DFT results

| formula | method | result |
|---|---|---|
| tetragonal Ta3B2(100) on a tetragonal SnO2(110) substrate | r2SCAN+rVV10 | shortest distance across 1.46 Å; interface dipole -1.50 eV |
| tetragonal Nb5Se4(110) on a cubic BeSe(110) substrate | r2SCAN+rVV10 | shortest distance across 2.56 Å; interface dipole -0.286 eV |
| rhombohedral Bi(01-12) on a tetragonal SnO2(110) substrate | r2SCAN+rVV10 | shortest distance across 2.23 Å; interface dipole -2.01 eV |
| cubic Ti3AlN(100) on a cubic MgAl2O4(100) substrate | r2SCAN+rVV10 | shortest distance across 1.87 Å |